Computed values

C1 Hf1 N1 Zr1 (P3m1) / DFT (PBE) / formation energy: -1.2 eV per atom
Li4Mg3ZnAs4 (P-43m) / DFT (PBEsol) / formation energy: -0.7 eV per atom
Ca1 N2 Sr1 Zn1 (Cmcm) / DFT-LDA / formation energy: -0.9 eV per atom
Ag3 I1 O1 (Pm-3m) / PBEsol+D3(BJ) / formation energy: -0.1 eV per atom